First-principles data

Q: What does r2SCAN give for the (01-1) surface plane of sodium calcium pyrophosphate (Na2CaP2O7) [#2]?
A: The surface formation energy is 0.65 J/m2.

Task: estimate the r2SCAN+rVV10 result for the (112) surface plane of BaCuInS3 [#8].
Answer: surface formation energy 0.49 J/m2

Q: What does r2SCAN give for the (010) surface plane of monocalcium aluminate (CaAl2O4) [#11]?
A: The surface formation energy is 1.10 J/m2.

Task: estimate the r2SCAN result for the (101) surface of Ba3TiO5 [P4/ncc].
Answer: surface formation energy 0.66 J/m2

Task: estimate the r2SCAN result for the (001) surface plane of tetragonal barium cyanamide.
Answer: surface formation energy 0.68 J/m2

Task: estimate the r2SCAN+rVV10 result for the (11-20) surface plane of CsTh2As2P [#156].
Answer: surface formation energy 1.08 J/m2

Task: estimate the r2SCAN result for the (0001) surface plane of Ta3C2 [#164].
Answer: surface formation energy 2.58 J/m2

Q: What does r2SCAN+rVV10 give for the (150) surface of CuHgZnBeAlTe5 [C2]?
A: The surface formation energy is 0.47 J/m2.

Task: estimate the r2SCAN+rVV10 result for the (110) surface of La27As26I [Pm-3m] (remark: perhaps lowered by a distortion).
Answer: surface formation energy 0.86 J/m2

Task: estimate the r2SCAN result for the (10-1) surface plane of CuAlMo2O8 [#2].
Answer: surface formation energy 0.35 J/m2

Q: What does r2SCAN give for the (01-12) surface plane of LaY2Pt9 [#166]?
A: The surface formation energy is 1.57 J/m2.

Q: What does r2SCAN give for the (310) surface plane of BeIn2O4 [#62]?
A: The surface formation energy is 1.56 J/m2.

Task: estimate the r2SCAN+rVV10 result for the (100) surface of CuBe2AlTe4 [Pmn21].
Answer: surface formation energy 0.50 J/m2

Task: estimate the r2SCAN result for the (10-14) surface of CaZrO3 [R-3].
Answer: surface formation energy 1.08 J/m2

Q: What does r2SCAN give for the (111) surface of BaLaAlO4 [P212121]?
A: The surface formation energy is 1.10 J/m2.

Task: estimate the r2SCAN result for the (100) surface of Al2SiSe [Pna21].
Answer: surface formation energy 0.71 J/m2

Task: estimate the r2SCAN+rVV10 result for the (001) surface plane of Rb2Li2HfTe4 [#21].
Answer: surface formation energy 0.32 J/m2

Q: What does r2SCAN+rVV10 give for the (310) surface of ZnSc2Se4 [Fd-3m]?
A: The surface formation energy is 0.79 J/m2.

Q: What does r2SCAN+rVV10 give for the (110) surface plane of Ir4Si3As2Te3 [#5] (remark: may be polar)?
A: The surface formation energy is 1.22 J/m2.

Task: estimate the r2SCAN result for the (0001) surface plane of Li3Ag2Sc3In2O10 [#164] (remark: may be polar).
Answer: surface formation energy 2.08 J/m2

Task: estimate the r2SCAN result for the (221) surface plane of beta-W-type Nb3In.
Answer: surface formation energy 2.08 J/m2

Q: What does r2SCAN+rVV10 give for the (012) surface plane of LiSr4BiTe3 [#59]?
A: The surface formation energy is 0.62 J/m2.

Q: What does r2SCAN+rVV10 give for the (0001) surface plane of Ca2Sc2O5 [#166]?
A: The surface formation energy is 0.26 J/m2.

Task: estimate the r2SCAN+rVV10 result for the (131) surface plane of In5Te6 [#12].
Answer: surface formation energy 0.36 J/m2